First-principles data

* hydroxylated β-Ga2O3(010), with 5.8 terminal OH and 5.8 bridging OH per nm², surface Ga atom (bonded to 5 O, and to N of the adsorbate; 1.7 Å below the adsorbate-free surface's top heavy atom) beside the adsorbed product of the step O-H* + Ti(NMe2)4 → O-Ti(NMe2)3* + HNMe2, coverage 0.73 per nm²: r2SCAN ΔSCF on r2SCAN+rVV10 geometries (remark: its lab check passed, but had no case like this; its calibration, in a metal, may not carry over; the product may have lower forms) Ga 2p3/2 core ionization energy (relative to the vacuum level of the surface with no adsorbate, calibrated using one experimental peak) 1122.10 eV
* bare (10-10) face of GaN, surface Ga atom (bonded to 3 N, and to N of the adsorbate; level with the adsorbate-free surface's top heavy atom; Ga-N 1.92 to 1.96 Å, Ga-adsorbate N 1.96 Å) beside intact adsorbed Ti(NMe2)4, coverage 1.01 per nm²: HSE06 ΔSCF on r2SCAN+rVV10 geometries (remark: its lab check passed, but had no case like this; partly dissociated, with a bond stretched by over 18%; its calibration, in a metal, may not carry over) Ga 2p3/2 core ionization energy (relative to the vacuum level of the surface with no adsorbate, calibrated using one experimental peak) 1121.96 eV
* Si0.5Ge0.5(100)-(2×1), with one Cl on each dimer atom, Ga atom (in C2H6Ga; bonded to 2 C, and to 2 Cl of the surface) of reacted GaMe3 (split into C2H6ClGa (with Cl from the slab, on Cl) and CH3 (on Ge)), coverage 0.82 per nm²: HSE06 ΔSCF on r2SCAN+rVV10 geometries (remark: its lab check passed, but had no case like this; one random arrangement of the alloy; its calibration, in a metal, may not carry over; other products may be lower) Ga 2p3/2 core ionization energy (relative to the vacuum level of the surface with no adsorbate, calibrated using one experimental peak) 1123.05 eV
* bare AlN(10-10), Ga atom (in C4H10Ga; bonded to 2 C, and to 2 N and Al of the surface) of reacted GaEt3 (split into C4H10Ga (on Al and N) and C2H5 (on Al)), coverage 1.08 per nm²: PBEsol ΔSCF on r2SCAN+rVV10 geometries (remark: its lab check passed, but had no case like this; its calibration, in a metal, may not carry over; other products may be lower) Ga 2p3/2 core ionization energy (relative to the vacuum level of the surface with no adsorbate, calibrated using one experimental peak) 1121.98 eV
* bare (110) face of GaAs, surface Ga atom (bonded to 3 As, and to O of the adsorbate; 0.5 Å below the adsorbate-free surface's top heavy atom) beside intact adsorbed iPrOH, coverage 0.74 per nm²: PBEsol ΔSCF on r2SCAN+rVV10 geometries (remark: its lab check passed, but had no case like this; its calibration, in a metal, may not carry over) Ga 2p3/2 core ionization energy (relative to the vacuum level of the surface with no adsorbate, calibrated using one experimental peak) 1121.81 eV